{"compound": "monoclinic Ge1 K1 S4 Tb1", "space_group": "P2_1, no. 4", "method": "r2SCAN+rVV10 and r2SCAN", "remark": "signs depend on the cell's orientation", "piezoelectric coefficient d14 [pC/N]": -0.8, "piezoelectric coefficient d16 [pC/N]": -3.9, "piezoelectric coefficient d21 [pC/N]": 1.6, "piezoelectric coefficient d22 [pC/N]": 4.1, "piezoelectric coefficient d23 [pC/N]": -4.3, "piezoelectric coefficient d25 [pC/N]": 1.2}